RbLiS in P-6m2 (on the lattice of RbLiSe) was studied in WC, where its theoretical smallest direct gap equals 2.175 eV.

Within r2SCAN+D3(BJ), Ga₂AlTe₃ in No. 12 (uniaxial strain ∥ [010]: -1.2%) is found to have a theoretical smallest direct gap of 1.702 eV.

Within HISS+SOC, ZnSn₂C₃N₆ in No. 12 (under an applied pressure of 16 GPa) is found to have a theoretical smallest direct gap of 1.794 eV.

β-Li₃N was studied in HSE, where its theoretical smallest direct gap equals 3.369 eV.